DFT results

Compound  Space group  System  expt.  Functional  Calculated VBM–CBM gap [eV]
SiSe₂  Ibam  -  SiSe2 (phase not stated): band gap 2.4 eV  SCAN0  3.8
Mg₅ZnSe₃Te₃  P3m1  ε_biax = +1.5% in the (11-20) plane  -  HSE06 hybrid DFT  2.3
copper tin arsenide Cu₂SnAs₂  I-42d  fixed Cu₂GeAs₂ cell  -  HSE06 hybrid DFT  0.0
Pd3ZnO6  Cmmm  -0.5% uniaxial strain along [010]  -  HSE06 hybrid DFT  1.2